Computed values

Compound & Space group & Method & Mean atomic volume [Å³ per atom] \\
\hline
IrYLaO$_6$ & P$\bar{3}$1c, no. 163 & DFT-r2SCAN & 15 \\
RbLiLa2Te4 & Cmcm & r²SCAN+rVV10 & 36 \\